DFT results

Within DFT-LDA, Cd substituting for Zn in Y2Pd4ZnSi3 (space group P-4m2) (1 in 4) is found to have an average DOS within approximately ±0.4 eV of the Fermi level of 0.563 states/eV per atom.
Within r2SCAN-L, a neutral Mg vacancy in Mg2Ni3B (space group R-3m) (24-atom cell) is found to have an average DOS within approximately ±0.4 eV of the Fermi level of 0.543 states/eV per atom.
A neutral vacancy on the sulfur sublattice (site 3 of 3) in monoclinic Sc₈P₃S₄ (space group C2/m, no. 12) (30-atom supercell) was studied in r2SCAN+rVV10, where its average DOS within approximately ±0.4 eV of the Fermi level equals 0.444 states/eV per atom.
Within DFT (PBEsol), Nb substituting for Ti (next to 8 Ru) in Ti4MoRu3 (space group P4/mmm) (1 in 16) is found to have an average DOS within approximately ±0.4 eV of the Fermi level of 0.562 states/eV per atom.
A neutral Pt-on-Ti antisite (site 2 of 2) in Ti2Pt2Se7Te (space group Pm) (24-atom cell) was studied in MVS, where its average DOS within approximately ±0.4 eV of the Fermi level equals 0.250 states/eV per atom.
Within PBEsol+D3(BJ), LaAgIn5 (space group P4/mmm) is found to have an average DOS within approximately ±0.4 eV of the Fermi level of 0.463 states/eV per atom.
Ga substituting for Si (4-fold site) in Sr2MgAu4Si3 (space group P-4m2) (1 in 12) was studied in r2SCAN meta-GGA, where its average DOS within approximately ±0.4 eV of the Fermi level equals 0.380 states/eV per atom.
Within DFT (PBEsol), a neutral N vacancy (site 3 of 4) in Hf5VC2N4 (space group P3m1) (48-atom cell) (remark: doubtful: the cells may differ in a second way, such as a distortion that only some of them made, so their differences needn't come from the stated change) is found to have an average DOS within approximately ±0.4 eV of the Fermi level of 0.308 states/eV per atom.